Simulation summary

formula & symmetry & system & functional & remark & result \\
\hline
CrCo5 & Cmmm & - & MACE-MPA-0 (machine-learned potential) & without LO-TO splitting & highest zone-center phonon frequency 226 cm⁻¹ \\
ReSTe & F-43m, no. 216 & - & PET-OMAD-S (machine-learned potential) & - & longitudinal speed of sound in a polycrystal 3.877 km/s; transverse speed of sound in a polycrystal 2.057 km/s; elastic Debye temperature 247.7 K \\
Hf4ZrMn5 & P4/mmm & no spin & DFT-r2SCAN & doubtful: it includes the strain energy of another functional's geometry & energy relative to the ferromagnetic start 67.98 meV per Mn atom \\
C36H30N4 & P-1, no. 2 & - & PET-MAD-S 1.6+D3(BJ) (machine-learned potential) & doubtful: the cell isn't fully relaxed; without LO-TO splitting & highest zone-center phonon frequency 3218 cm⁻¹ \\
La6HfSc2 & C2/m, no. 12 & C2/m ordered phase, 33% dissimilar pairs & DFT-r2SCAN & - & density of states within about 0.4 eV of the Fermi level 1.239 states/eV per atom \\
C13H11Br2N2Sb & Cm, no. 8 & biaxially strained by +1.6% in the (001) plane, cell otherwise fixed & GW (G0W0 from r2SCAN) & - & calculated band gap 4.29 eV \\
CoAl2 & I4/mmm, no. 139 & - & MACE-MPA-0 (machine-learned potential) & without LO-TO splitting & highest zone-center phonon frequency 437 cm⁻¹ \\
C2HCl5 & Pnma, no. 62 & - & HSE06+D3 & - & calculated band gap 6.37 eV \\
Ga6As3Sb2Bi & C2/m, no. 12 & - & BEEF-vdW & - & density of states within about 0.4 eV of the Fermi level 0.461 states/eV per atom \\
Sr5Co14C10 & Fmmm & - & DFT-PBE & - & net magnetic moment 0.00 μB per atom \\
ScGaO3 & R-3, no. 148 & using the ScAlO3 cell parameters & DFT-PBEsol & without LO-TO splitting & highest zone-center phonon frequency 770 cm⁻¹ \\
InGa2P2Sb & Imm2 & +1% biaxial strain in the (010) plane & PET-OMAD-S (machine-learned potential) & - & energy relative to the unstrained cell 1.684 meV/atom; mean in-plane stress, positive in tension 1.114 GPa \\
Sr2RhFeSn2 & P-4m2, no. 115 & - & DFT-PBEsol & not the ground state & density of states within about 0.2 eV of the Fermi level 1.077 states/eV per atom; spin polarisation near the Fermi level -24.28 %; largest spin moment on one atom 2.276 μB \\
alpha-Ta2C & - & [1-100], [0001] shear strain component = +3.38% & MS2 & doubtful: the k-mesh, or the interpolation on it, may be too coarse & density of states within about 0.2 eV of the Fermi level 0.242 states/eV per atom \\
LaInS2 & R-3m, no. 166 & pressurized to 0.5 GPa & r2SCANh & - & calculated smallest direct gap 2.797 eV \\
C20H16Br4FeS8Se8 & P-1, no. 2 & - & rVV10 & - & volume 15.6 Å³ per atom \\
Hf2NbS3Te3 & P3m1 & - & r2SCAN+D3(BJ) & - & lattice constant a 3.680 Å; lattice constant c 19.14 Å; density 6.870 g/cm³; mean distance to the nearest neighbour 2.665 Å; shortest distance from Nb to its first shell of neighbours 2.507 Å; longest distance from Nb to its first shell of neighbours 2.507 Å \\
Hg2ZnSb2 & P3m1 & +1% biaxial strain in the (0001) plane & DFT-r2SCAN & - & lattice constant a 4.427 Å; lattice constant c 7.784 Å; density 8.924 g/cm³; mean distance to the nearest neighbour 2.881 Å; shortest distance from Sb to its first shell of neighbours 2.790 Å; longest distance from Sb to its first shell of neighbours 3.153 Å \\
Pd2AuSn & P4/mmm, no. 123 & - & DFT-r2SCAN & - & bulk modulus 154 GPa \\
Pt2Ir3Al5 & P4/mmm, no. 123 & using the Pt2Ni3Al5 cell parameters & mBEEF & - & density of states within about 0.2 eV of the Fermi level 0.377 states/eV per atom \\
CuTl5 & P4/mmm, no. 123 & - & DFT-PBEsol & - & formation energy 0.13 eV per atom \\
α-Li3N & - & -1% biaxial strain parallel to (0001) & DFT-r2SCAN & - & strain normal to the (0001) plane 0.088 % \\
Pt3AgCu4 & Pmm2 & -3% uniaxial strain along [010], other dimensions held & DFT-HSE06 & - & density of states within about 0.2 eV of the Fermi level 0.319 states/eV per atom; energy relative to the unstrained cell 8.112 meV/atom; uniaxial stress, positive in tension -6.209 GPa \\
CsNaLiSb & P21/m, no. 11 & - & DFT (LDA) & - & hole mass (harmonic mean over directions) 1.526 m_e \\
Ta2Sn2S7Se & P3m1, no. 156 & - & rVV10 & - & volume 22.1 Å³ per atom \\
NbP2 & C2/m & - & r2SCAN+D3(BJ)-ATM & - & volume 15.9 Å³ per atom \\
CoCu3Al & I4mm, no. 107 & - & WC & doubtful: it includes the strain energy of another functional's geometry & formation energy -0.01 eV per atom \\
LaAuPb & P63mc, no. 186 & [1-100], [0001] shear strain component = +1.5% & DFT-PBEsol & - & lowest optical phonon at the zone centre (negative if imaginary) 55.31 cm⁻¹ \\
Cs2Rb2Au2PAs & Pm, no. 6 & - & PET-OMat-S (machine-learned potential) & - & formation energy -0.49 eV per atom \\
CoNi2Cu3Sn6 & P3m1, no. 156 & - & MACE-MPA-0 (machine-learned potential) & - & formation energy -0.10 eV per atom \\
HfV2WO10 & P4, no. 75 & - & mBJ & - & median energy of the optical transitions 5.973 eV \\
Ga6AsP5 & R3, no. 146 & - & DFT-r2SCAN & - & formation energy -0.50 eV per atom \\